Calculated properties

K2 Se3 (Cmc21, no. 36) | r2SCAN's harmonic phonons | zero-point shift of the gap at a fixed lattice, with r2SCAN's phonons: -112 meV | shift of the gap at 300 K at a fixed lattice, with r2SCAN's phonons: -259 meV
K2LiCoH6 (P-3m1) | r2SCAN's harmonic phonons | zero-point shift of the gap at a fixed lattice, with r2SCAN's phonons: -714 meV | shift of the gap at 300 K at a fixed lattice, with r2SCAN's phonons: -904 meV